orthorhombic Ga₂SSe₂ (Imm2) by HSE12s => volume 24.5 Å³/atom
monoclinic Ti₂Te₅Se (Pm) by r2SCAN+D3(BJ) => mean distance from Se to its 3 nearest neighbours 2.619 Å, mean distance from Te to its 3 nearest neighbours 2.835 Å
tetragonal ZrAgGa₂ (P4/mmm) by r2SCAN => lowest optical phonon at the zone centre (negative if imaginary) 90.88 cm⁻¹
FeTaO4 (I-4m2), -2.4% biaxial strain in the (001) plane by PBEsol => volume 12.0 Å³/atom
rhombohedral nickel carbodiimide (R-3m), -4.5% biaxial strain in the (0001) plane by r2SCAN => highest zone-centre vibration of the computed cell 2160 cm⁻¹, largest spin moment on one atom 1.471 μB, energy relative to the unstrained cell 27.60 meV/atom, mean in-plane stress, positive in tension -10.69 GPa
hexagonal TaRuCo (P6₃/mmc), -3% uniaxial strain along [0001] by HSE06 => calculated band gap 0.00 eV
cubic NbCu₃ (Pm-3m) by PBEsol => volume 13.4 Å³/atom
rhombohedral MgCdZn₃Te₅ (R3m) by r2SCAN+rVV10 => volume 30.4 Å³/atom
monoclinic RbFeSe₂ (C2/c), +1.6% biaxial strain in the (010) plane by LDA => net moment 0.00 μB/atom
monoclinic TlInSe₂O₆F₂ (Pm) by N12 => mean electron mass 0.64 m_e
SrP (Immm) by r2SCAN => density 3.264 g/cm³, mean distance to the nearest neighbour 2.665 Å, lattice constant a 4.568 Å, lattice constant b 6.629 Å, lattice constant c 7.969 Å, mean distance from the P site to its first shell of neighbours 2.248 Å
SSe2 (P41212) by PET-OMat-S (machine-learned potential) => highest zone-centre vibration of the computed cell 247.4 cm⁻¹
cubic CrFeCoPb (F-43m) by PBEsol => net moment 0.77 μB/atom
orthorhombic TiCu₂ (Cmcm) by r2SCAN => density of states within about 0.2 eV of the Fermi level 0.512 states/eV per atom, energy relative to the P6/mmm structure -4.85 meV/atom
trigonal Mg₃SSe₂ (P3m1) by r2SCAN (remark: without LO-TO splitting) => top optical phonon 383 cm-1
AgInCl4 (I-4) by PET-MAD-S 1.6+D3(BJ) (machine-learned potential) => energy of formation -1.11 eV/atom
orthorhombic CaLaPdZn₂ (Imm2), +2.4% biaxial strain in the (100) plane by HSE06 => density of states within about 0.2 eV of the Fermi level 0.632 states/eV per atom, energy relative to the unstrained cell 6.662 meV/atom, mean in-plane stress, positive in tension 1.786 GPa
CaFe2Si2 (I4/mmm), +2% uniaxial strain along [100] by PET-OMat-S (machine-learned potential) => energy relative to the unstrained cell 2.772 meV/atom, uniaxial stress, positive in tension 2.964 GPa
trigonal RbAgPbF₆ (P312) by BEEF-vdW => energy of formation -2.11 eV/atom
orthorhombic Rb₃K₃OSe₂ (Fmm2), on the lattice of Rb3K3OTe2 by PBEsol => calculated smallest direct gap 1.089 eV
tetragonal SrZrAg₂ (P4/mmm) by PET-OMat-S (machine-learned potential) => bulk modulus 53 GPa
tetragonal RbKPo (I-4m2) by r2SCAN+D3(BJ)-ATM => volume 51.1 Å³/atom
trigonal Re₂SSeTe₂ (P3m1) by HSE06+D3(BJ) => volume 20.5 Å³/atom
tetragonal Zr₃NbAg₂ (P4/mmm) by LDA (remark: doubtful: it includes the strain energy of another functional's geometry) => energy of formation -0.05 eV/atom